{"formula": "Ru", "sg": "P63/mmc", "case": "N-S pair (interstitial N and S on Ru's site), 96-site supercell", "xc": "DFT-r2SCAN", "remark": "not checked against measurements; the interaction reaches far, so further shells and periodic images may matter", "binding energy E_b in the most energetically favorable arrangement identified (positive values indicate attraction) [eV]": 0.986}
{"formula": "Mo (molybdenum)", "sg": "Im3̄m", "case": "substitutional Ti-S pair (both on Mo sites), 108-site supercell, 2.75 Å apart, on lattice sites 3.15 Å apart, sharing 4 host neighbours", "xc": "RPBE on rescaled r2SCAN geometries", "remark": "the same calculation in r2SCAN missed its lab check on indium's pairs in Cu and Ag", "binding energy E_b (positive values indicate an attractive interaction) [eV]": 0.079}